Calculated properties

## Au4Sn2Bi3 (#12)
HSE12s results
density of states N(E) averaged over approximately EF ± 0.2 eV: 0.421 states/eV per atom

## RuIrCu2Al8 (#89)
DFT-LDA results
density of states N(E) averaged over approximately EF ± 0.4 eV: 0.440 states/eV per atom

## NiIn3 (#136)
PET-OMat-S (machine-learned potential) results
C44: 23.76 GPa
highest Gamma-point phonon wavenumber of the calculated cell: 202.7 cm-1
Poisson's ratio νH in the Hill approximation: 0.355
longitudinal sound velocity vl (polycrystalline): 3.292 km/s
shear sound speed (polycrystalline): 1.560 km/s
elastic Debye temperature θD: 187.1 K

## PtAuCuIn (#119)
TASK results
computed bandgap energy: 0.00 eV

## InAl2B2As5 (#160)
r2SCAN+D3(BJ) results
computed bandgap energy: 0.00 eV

## Ca2NbPt3Ge4 (P-4m2), neutral Pt-on-Ge antisite (site 2 of 3), 30-atom cell
DFT (PBEsol) results
density of states N(E) averaged over approximately EF ± 0.4 eV: 0.510 states/eV per atom

## YScAgCu (#99)
PET-OMat-S (machine-learned potential) results
atomic volume: 20.6 Å³ per atom

## TaAu4 (#12)
HSE06 hybrid DFT results
density of states N(E) averaged over approximately EF ± 0.4 eV: 0.493 states/eV per atom

## YScAu2Ga2 (11-20) (#164), 4.4 Å film
HISS results
remark: doubtful: it includes the strain energy of another functional's geometry
γ_surf: 1.47 J/m²

## Na3AgAl2B2S8 (#5)
DSH results
computed bandgap energy: 4.49 eV

## BaCaPtAl (R3m), K substituting for Ba, 1 in 7
HSE06 hybrid DFT results
density of states N(E) averaged over approximately EF ± 0.4 eV: 0.706 states/eV per atom

## BeTl2GeTe4 (001) (#121), 16.4 Å film
r2SCAN meta-GGA results
E_vac − E_VBM: 4.95 eV

## NiAs-type TiSe (#194), tin dopant on a titanium site, 1 in 18
r2SCAN meta-GGA results
substitution energy E_sub: 3.89 eV

## Zr6MnCu (Cmmm)
vdW-DF3-opt2 results
density of states N(E) averaged over approximately EF ± 0.4 eV: 1.050 states/eV per atom

## Al7P2As5 (#8), neutral aluminum monovacancy (site 5 of 7), 42-atom cell, from the pure elements
DFT (PBEsol) results
energy of formation: 4.50 eV

## AgSn2InTe4 (P2/m), neutral Ag vacancy, 32-atom cell
DFT (PBEsol) results
density of states N(E) averaged over approximately EF ± 0.4 eV: 0.388 states/eV per atom